First-principles data

At the r2SCAN level, diamond-cubic Si (Fd-3m) with 3.12% of its atoms replaced by Mn (1.5×10²¹ cm⁻³) (periodic dopants in charge state q = 0, undoped lattice parameters from r2SCAN) shows an average linear lattice strain if the cell were allowed to relax of 0.175 % and a linear lattice strain per unit dopant concentration of 1.13 Å3.

According to rev-vdW-DF2, CH2CH2OH adsorbed on Mo(110) precovered with 1.1 PhMe per nm² (periodic surface cell of 1.75 square nanometres) has a d(C_ads–Mo_surf), shortest of 2.34 Å, a d(O_ads–Mo_surf), shortest of 2.25 Å, a r_max(C–H), adsorbate-internal bonds of 1.13 Å, a C-C bond length of the adsorbed species of 1.51 Å, an intra-adsorbate C–O bond length of 1.47 Å and an intra-adsorbate O–H bond length of 0.98 Å.

At the HSE06 level, the hydrogen interstitial neighboring a substitutional aluminum impurity at the titanium site in rutile (titanium dioxide) (charge -1, spin 1/2, about C1 symmetry, nucleus: O with 3 Ti at 1.87 to 2.03 Å, 2.03 Å from the atom with the most spin, the higher in isotropic coupling's size of 2 such) shows an isotropic hyperfine parameter a for ¹⁷O of 5.84 MHz, an anisotropic part b of the ¹⁷O hyperfine interaction (A∥ = a_iso + 2b) of -2.61 MHz, a ¹⁷O quadrupolar coupling constant CQ of 1.38 MHz, an asymmetry of the EFG tensor of 0.89, a spin density integrated over the atom's Voronoi cell of 0.015 electrons and a PAW-sphere s spin population of the atom of -0.001 electrons.

At the optB86b-vdW on r2SCAN geometries level, vacancy-mediated tantalum diffusion in tungsten carbide in P-6m2, hexagonal (replacing tungsten, with a tungsten-site vacancy as its partner) (remark: not checked against measurements; activation energies built on it missed their lab check) shows a migration barrier within the (001) plane of 3.96 eV, an upper limit on the migration energy for diffusion in all three dimensions of 4.04 eV and a highest saddle-point energy for solute jumps, relative to the most stable solute–vacancy pair of 3.18 eV.

At the transition-state theory on RPBE level, a single zinc adatom at a close-packed step of Ni(100) (remark: the same calculation in r2SCAN+rVV10 missed its lab check on barriers) shows a per-path rate constant for adatom hopping on the terrace at 25 °C of 1.6e+06 s⁻¹, a per-path rate constant for adatom hopping on the terrace at 100 °C of 3e+07 s⁻¹, a per-path rate constant for adatom hopping on the terrace at 250 °C of 8.6e+08 s⁻¹ and a per-path rate constant for adatom hopping on the terrace at 400 °C of 5.5e+09 s⁻¹.

According to r2SCAN on HSE06 geometries, a substitutional silicon impurity at the yttrium site neighboring a substitutional germanium impurity at the yttrium site in cubic yttrium oxide in Ia-3, cubic (charge +1, spin 1/2, on the Y site with 6 O at a mean 2.28 Å and the Y site with 6 O at a mean 2.28 Å, about C1 symmetry, nucleus: O with 1 Ge at 1.82 Å and 2 Y at 2.24 to 2.30 Å, 1.82 Å from the atom with the most spin) (remark: this charge is never the stable one; in a test radical the isotropic part was over 25% off the all-electron value) has an isotropic hyperfine parameter a for ¹⁷O of -47.9 MHz and an anisotropic part b of the ¹⁷O hyperfine interaction (A∥ = a_iso + 2b) of -15.3 MHz.

At the HSE06 on r2SCAN+rVV10 geometries level, Li-doped m-HfO2 (P21/c), 6.25 cat% Li, with 4.69% compensating O vacancies (stress-free, Hf30Li2O61 SQS supercell, one configuration) (remark: not checked against measurements) shows a highest occupied level relative to that of the polar Pca2_1 phase, aligned at the anions of 0.05 eV and a CBM position referenced to the CBM of the polar Pca21 phase, using anion alignment of -0.32 eV.

According to HSE06-D3(BJ)//r2SCAN+rVV10, the reaction Al* + 3 F* + H2O(g) → AlF2(OH)(g) + HF(g) at the added Al atom (originally bonded to 5 F) on (01-12) face of α-AlF3 after addition of one AlF3 formula unit (in-plane supercell area: 1.92 nm2) (remark: r2SCAN+rVV10 missed its lab check on which materials etch) has a total reaction energy per atom removed of 3.62 eV.

According to rev-vdW-DF2, the MoF6 adsorption complex on clean Pd(111) (adsorbed without dissociation, 0.95/nm²) (remark: the same calculation in r2SCAN+rVV10 missed its lab check) has an adsorption energy, defined as E(adsorbate/surface) − E(surface) − E(free adsorbate) of -0.66 eV.

At the B3LYP-D4/C-PCM level, the aqueous cleavage of the Ge-Ge bond of GeH2-Ge on an edge of a ten-atom cage cut from germanium and capped with H, as on a (100) face (a cluster model of germanium) by HF2⁻ (with 3 extra water molecules treated explicitly, 1 mol L⁻¹ etchant, direct pathway involving no adduct) (remark: this method missed its lab check; rough, as its top isn't a saddle; ωB97M-V's barriers for Ge and SiGe are far above those from measured etch rates) shows a Gibbs free energy at 25 °C of the upper point relative to the lower point (points taken from the ωB97M-V barrier) of 160.2 kJ mol⁻¹.

According to r2SCAN, a substitutional aluminum impurity at the lanthanum site in A-type lanthanum oxide has an unpaired-spin count for q = +2 of 0.0, an unpaired-spin count for q = 0 of 0.0, an unpaired-spin count for q = -1 of 1 and an Al site-projected magnetic moment inside the PAW augmentation sphere, defect charge -1 of 0.00 Bohr magnetons.

According to harmonic transition-state theory on RPBE//rev-vdW-DF2, the reaction Ru(acac)3* → Ru(acac)2* + acac* on Ru(0001) precovered with 3.1 C2H5 per nm² (1.59 nm² cell, acac: acetylacetonate) (remark: a lower path may have been missed; only an estimate, as no saddle converged; may be too fast, as any rise to the separated fragments isn't counted; the reactant is unbound in this method, so this means little) has a log10 kf(200 °C) in s⁻¹ of -1.2, a log10 kf(300 °C) in s⁻¹ of 1.4 and a log10 kf(400 °C) in s⁻¹ of 3.2.

According to rev-vdW-DF2, the reaction Co(Me-amd)2* → Co(CH3NC(CH2)NCH3)(Me-amd)* + H* on Si-terminated CoSi2(111) precovered with 8.1 H per nm² (1.49 nm² cell, Me-amd: N,N'-dimethylacetamidinate) (remark: this method missed its lab check on clean surfaces' barriers; it may split as it lands; the layer has a lower arrangement that the search missed) has an activation energy (Ea) relative to the adsorbed reactant state of 1.42 eV.

According to r2SCAN on r2SCAN+rVV10 geometries, 2H-stacked WSe2 (P63/mmc) in which bromine substitutes for 1% of the selenium atoms (impurity density 3.2×10²⁰ cm⁻³) (bulk layered host at its undoped r2SCAN+rVV10 lattice constants, regularly spaced neutral dopants, without spin-orbit effects) (remark: not checked against measurements) has an EF − EC (rigid-band approximation, undoped host at the same electron concentration) of 0.100 eV and a N(EF) of the undoped host with rigid bands filled to the same electron concentration of 5.1e+21 per eV per cm³.

At the r2SCAN+rVV10//rev-vdW-DF2 level, EtCp adsorbed on Al-terminated NiAl(100) (remark: the same calculation in rev-vdW-DF2 missed its lab check) shows a formation energy relative to CH4(g) and H2(g) of 5.46 eV.

According to HSE06, a substitutional lithium impurity at the gallium site neighboring a substitutional fluorine impurity at the oxygen site in monoclinic gallium oxide (charge +2, spin 3/2, on the Ga site with 4 O at a mean 1.84 Å and the O site with 4 Ga at a mean 2.01 Å, about Cs symmetry, nucleus: Ga with 6 O at 1.93 to 2.06 Å, 4.4 Å from the atom with the most spin, mean of 2 alike) (remark: the ground state is unsure; the sign means little, as η is near 1) has a ⁶⁹Ga quadrupole coupling constant of 10.6 MHz and an asymmetry of the EFG tensor of 0.98.